Calculated properties

With r2SCAN, we obtain for La2Ni4GeSi3 (P-4m2) an a-axis lattice constant of 4.107 Å and a lattice parameter c of 9.680 Å.